Computed values

r²SCAN predicts that orthorhombic Sr₂Pt₃Zn₄ (Cmce) has a real permittivity ε′ at 633 nm of -4.1 and an imaginary permittivity ε″ at 633 nm of 16. r²SCAN gives tetragonal LaScAl (P4/nmm) a real permittivity ε′ at 633 nm of -4.0 and an imaginary permittivity ε″ at 633 nm of 20. r²SCAN gives orthorhombic LaPd₅Sn₂ (Immm) a real permittivity ε′ at 633 nm of 0.87 and an imaginary permittivity ε″ at 633 nm of 15. r²SCAN predicts that Pt4AuZn (P4/mmm) has a real permittivity ε′ at 633 nm of -12 and an imaginary permittivity ε″ at 633 nm of 20. r²SCAN predicts that rhombohedral Zr₂AuP (R3̄m) has a real permittivity ε′ at 633 nm of 0.29 and an imaginary permittivity ε″ at 633 nm of 15. r²SCAN predicts that tetragonal Pt₃CuZn₄ (I4/mmm) has a real permittivity ε′ at 633 nm of -9.0 and an imaginary permittivity ε″ at 633 nm of 12. r²SCAN predicts that hexagonal MgZnIn (P6₃/mmc) has a real permittivity ε′ at 633 nm of -35 and an imaginary permittivity ε″ at 633 nm of 21. r²SCAN gives Mg4Zn3 (I4/mmm) a real permittivity ε′ at 633 nm of -36 and an imaginary permittivity ε″ at 633 nm of 18. r²SCAN gives monoclinic Ca₂Pd₂Si (C2/c) a real permittivity ε′ at 633 nm of -4.2 and an imaginary permittivity ε″ at 633 nm of 17. r²SCAN gives monoclinic La₅Al₄ (C2/m) a real permittivity ε′ at 633 nm of -4.5 and an imaginary permittivity ε″ at 633 nm of 23. r²SCAN predicts that monoclinic Pd₂Se (C2/c) has a real permittivity ε′ at 633 nm of -9.1 and an imaginary permittivity ε″ at 633 nm of 18. r²SCAN predicts that tetragonal ZrH₂ has a real permittivity ε′ at 633 nm of -0.59 and an imaginary permittivity ε″ at 633 nm of 18. r²SCAN gives monoclinic Mo₃Al₂GeSi₃ (C2) a real permittivity ε′ at 633 nm of 19 and an imaginary permittivity ε″ at 633 nm of 17. r²SCAN gives tetragonal Ca₂LaAu₃ (P4/mmm) a real permittivity ε′ at 633 nm of -8.7 and an imaginary permittivity ε″ at 633 nm of 6.7. r²SCAN predicts that Sr2Rh5InB2 (P4/mbm) has a real permittivity ε′ at 633 nm of 0.59 and an imaginary permittivity ε″ at 633 nm of 15. r²SCAN predicts that orthorhombic Ba₂AuSi₃ (Fmmm) has a real permittivity ε′ at 633 nm of 8.4 and an imaginary permittivity ε″ at 633 nm of 14. r²SCAN gives hexagonal SrCaPt₈B₂ (P6/mmm) a real permittivity ε′ at 633 nm of -3.3 and an imaginary permittivity ε″ at 633 nm of 21. r²SCAN gives cubic Ti₂IrPd (Fm3̄m) a real permittivity ε′ at 633 nm of 1.4 and an imaginary permittivity ε″ at 633 nm of 10. r²SCAN predicts that Tb4PtGa12 (Im-3m) has a real permittivity ε′ at 633 nm of -4.1 and an imaginary permittivity ε″ at 633 nm of 26. r²SCAN gives monoclinic Nb₂NiRh₂ (C2/m) a real permittivity ε′ at 633 nm of -0.25 and an imaginary permittivity ε″ at 633 nm of 31. r²SCAN gives BaPdGa3 (Cmcm) a real permittivity ε′ at 633 nm of -8.3 and an imaginary permittivity ε″ at 633 nm of 15. r²SCAN gives monoclinic Y₂ScZrAs₄ (P2/m) a real permittivity ε′ at 633 nm of 10 and an imaginary permittivity ε″ at 633 nm of 9.8. r²SCAN gives Nb10Sn3Ge3 (Fmm2) a real permittivity ε′ at 633 nm of 1.6 and an imaginary permittivity ε″ at 633 nm of 23. r²SCAN gives tetragonal Mg₂Ni₂Zn (P4/mbm) a real permittivity ε′ at 633 nm of -0.50 and an imaginary permittivity ε″ at 633 nm of 17.